Computed values

Crystal & Space group & System & Method & Density of states N(E) averaged over approximately E$_{F}$ ± 0.4 eV [states/eV per atom] \\
\hline
Ir$_{7}$Pt & Cmmm & Pd$_{Pt}$ defect, 1 in 4 & r2SCAN & 0.993 \\
Li2ZnSi3 & Cm & In substituting for Si (next to 3 Li and 4 Si), 1 in 12 & PBE & 0.159 \\
In$_{2}$AuSb$_{3}$ & Cm & Ge$_{In}$ defect, 1 in 10 & PBEsol & 0.458 \\
Ti$_{2}$TaNbSi$_{8}$ & Cm & V$_{Si}^{×}$ defect (site 4 of 6), 24-atom cell & vdW-DF2 & 0.292 \\
Hf2Ti2VN5 & I4mm & - & PBE & 0.484 \\
GeSi3C3Sn & P3m1 & In substituting for Si (next to 3 C), 1 in 12 & PBE & 0.085 \\
Nb$_{4}$S$_{5}$Te$_{3}$ & Cm & - & LDA & 0.698 \\
Na$_{2}$BaNBr & P4/mmm & Cd$_{Na}$ defect, 6.25% Cd & RPBE & 0.174 \\